reaction Ir(cod)Cp(g) + 1/2 chd(g) → Ir(s) + cod(g) + 1/2 C6H6(g) + CpH(g), chd: 1,3-cyclohexadiene, cod: 1,5-cyclooctadiene by r²SCAN+rVV10//rev-vdW-DF2 (remark: this method missed its lab check, putting depositions too far uphill) -> electronic reaction energy ΔE_r -0.14 eV, reaction Gibbs energy at 200 °C with all gaseous species at partial pressures of 1 bar -1.09 eV, reaction Gibbs energy at 300 °C with all gaseous species at partial pressures of 1 bar -1.27 eV, reaction Gibbs energy at 400 °C with all gaseous species at partial pressures of 1 bar -1.46 eV